DFT results

Within r2SCAN, hexagonal CaMg6Zr in P-6m2 is found to have a reflectance (450 nm) of 65 %, a reflectance (550 nm) of 56 %, a reflectance (633 nm) of 53 % and a reflectance (650 nm) of 54 %.

Within r2SCAN, tetragonal NbPt6In in P4/mmm is found to have a reflectance (450 nm) of 64 %, a reflectance (550 nm) of 62 %, a reflectance (633 nm) of 59 % and a reflectance (650 nm) of 59 %.

Within r2SCAN, orthorhombic BaNi5Ga3 in Cmcm is found to have a reflectance (450 nm) of 51 %, a reflectance (550 nm) of 58 %, a reflectance (633 nm) of 62 % and a reflectance (650 nm) of 62 %.

monoclinic Ba2Ir2In in C2/c was studied in r2SCAN, where its reflectance (450 nm) equals 45 %, its reflectance (550 nm) equals 47 %, its reflectance (633 nm) equals 49 % and its reflectance (650 nm) equals 49 %.

Within r2SCAN, cubic SrPtAl in P213 is found to have a reflectance (450 nm) of 45 %, a reflectance (550 nm) of 50 %, a reflectance (633 nm) of 44 % and a reflectance (650 nm) of 44 %.

TiTaN in P4/mmm was studied in r2SCAN, where its reflectance (450 nm) equals 54 %, its reflectance (550 nm) equals 50 %, its reflectance (633 nm) equals 49 % and its reflectance (650 nm) equals 49 %.

Within r2SCAN, tetragonal La2Rh4InSn3 in P-4m2 is found to have a reflectance (450 nm) of 49 %, a reflectance (550 nm) of 50 %, a reflectance (633 nm) of 49 % and a reflectance (650 nm) of 48 %.

Within r2SCAN+rVV10, monoclinic La6BiSe3S2 in C2/m is found to have a reflectance (450 nm) of 22 %, a reflectance (550 nm) of 23 %, a reflectance (633 nm) of 17 % and a reflectance (650 nm) of 17 %.

Within r2SCAN, Y2Au3Zn2 in Cmcm is found to have a reflectance (450 nm) of 53 %, a reflectance (550 nm) of 62 %, a reflectance (633 nm) of 69 % and a reflectance (650 nm) of 70 %.

Within r2SCAN, DyPd2In in Fm-3m is found to have a reflectance (450 nm) of 21 %, a reflectance (550 nm) of 48 %, a reflectance (633 nm) of 69 % and a reflectance (650 nm) of 73 %.

BaRhZnGa in R3m was studied in r2SCAN, where its reflectance (450 nm) equals 53 %, its reflectance (550 nm) equals 55 %, its reflectance (633 nm) equals 53 % and its reflectance (650 nm) equals 54 %.

rhombohedral BaAu4In2Ga in R-3m was studied in r2SCAN, where its reflectance (450 nm) equals 69 %, its reflectance (550 nm) equals 72 %, its reflectance (633 nm) equals 66 % and its reflectance (650 nm) equals 65 %.

D019 TiCo3 in P63/mmc was studied in r2SCAN, where its reflectance (450 nm) equals 64 %, its reflectance (550 nm) equals 62 %, its reflectance (633 nm) equals 58 % and its reflectance (650 nm) equals 57 %.

Within r2SCAN+rVV10, tetragonal Ca2LaBi5 in I4/mmm is found to have a reflectance (450 nm) of 49 %, a reflectance (550 nm) of 50 %, a reflectance (633 nm) of 57 % and a reflectance (650 nm) of 59 %.

Within r2SCAN, rhombohedral Sc4MgPdCu2 in R-3m is found to have a reflectance (450 nm) of 41 %, a reflectance (550 nm) of 47 %, a reflectance (633 nm) of 49 % and a reflectance (650 nm) of 49 %.

rhombohedral GaHf4Se8 in R-3m was studied in r2SCAN+rVV10, where its reflectance (450 nm) equals 41 %, its reflectance (550 nm) equals 38 %, its reflectance (633 nm) equals 34 % and its reflectance (650 nm) equals 32 %.

orthorhombic NbNiPd2 in Pmmn was studied in r2SCAN, where its reflectance (450 nm) equals 60 %, its reflectance (550 nm) equals 59 %, its reflectance (633 nm) equals 60 % and its reflectance (650 nm) equals 60 %.

monoclinic Ba2Au2P in C2/m was studied in r2SCAN+rVV10, where its reflectance (450 nm) equals 39 %, its reflectance (550 nm) equals 37 %, its reflectance (633 nm) equals 40 % and its reflectance (650 nm) equals 40 %.

Within r2SCAN, tetragonal La2Ag3AuSn4 in P-4m2 is found to have a reflectance (450 nm) of 54 %, a reflectance (550 nm) of 54 %, a reflectance (633 nm) of 54 % and a reflectance (650 nm) of 54 %.

Within r2SCAN, cubic Mg2AgAu in Fm-3m is found to have a reflectance (450 nm) of 84 %, a reflectance (550 nm) of 82 %, a reflectance (633 nm) of 71 % and a reflectance (650 nm) of 70 %.

rhombohedral Mn2Co4GaGe in R-3m was studied in r2SCAN, where its reflectance (450 nm) equals 54 %, its reflectance (550 nm) equals 48 %, its reflectance (633 nm) equals 43 % and its reflectance (650 nm) equals 43 %.

Within r2SCAN, hexagonal ErPdSn in P-62m is found to have a reflectance (450 nm) of 42 %, a reflectance (550 nm) of 47 %, a reflectance (633 nm) of 57 % and a reflectance (650 nm) of 59 %.

hexagonal Zr5Si4 in P63/mcm was studied in r2SCAN, where its reflectance (450 nm) equals 47 %, its reflectance (550 nm) equals 52 %, its reflectance (633 nm) equals 51 % and its reflectance (650 nm) equals 51 %.

Within r2SCAN, orthorhombic LaCoC2 in Amm2 is found to have a reflectance (450 nm) of 42 %, a reflectance (550 nm) of 42 %, a reflectance (633 nm) of 40 % and a reflectance (650 nm) of 39 %.